First-principles data

compound; space group; case; theory; remark; C K-edge XANES first-peak cross section (BSE) [Mb]
Sr2O(CN2); R-3m; -; the Bethe-Salpeter equation for an X-ray absorption spectrum (on r²SCAN's bands); -; 13.8
Nd2CF2; P-3m1; -; the Bethe-Salpeter equation for an X-ray absorption spectrum (on r²SCAN's bands); -; 2.60
CaZn(CO3)2; R-3; -; the Bethe-Salpeter equation for an X-ray absorption spectrum (on r²SCAN's bands); -; 8.80
CFC-13; Cmc2_1; -; the Bethe-Salpeter equation for an X-ray absorption spectrum (on r²SCAN's bands); -; 6.30
(C2SF7)(AsF6); P2_1/c; -; the Bethe-Salpeter equation for an X-ray absorption spectrum (on r²SCAN's bands); at one of C's 2 sites; 5.70
CFC-12; Fdd2; -; the Bethe-Salpeter equation for an X-ray absorption spectrum (on r²SCAN's bands); -; 9.30
Cs2Sr(CO3)2; R-3m; -; the Bethe-Salpeter equation for an X-ray absorption spectrum (on r²SCAN's bands); -; 8.70
eitelite Na2Mg(CO3)2; -; -; the Bethe-Salpeter equation for an X-ray absorption spectrum (on r²SCAN's bands); -; 8.90
potassium magnesium carbonate; R-3m; -; the Bethe-Salpeter equation for an X-ray absorption spectrum (on r²SCAN's bands); -; 8.70
C2F4; P21/c; -; the Bethe-Salpeter equation for an X-ray absorption spectrum (on r²SCAN's bands); -; 7.10
rhombohedral Al4C3; R-3m; element: C, site: C1; the Bethe-Salpeter equation for an X-ray absorption spectrum (on r²SCAN's bands); at one of C's 2 sites; 4.10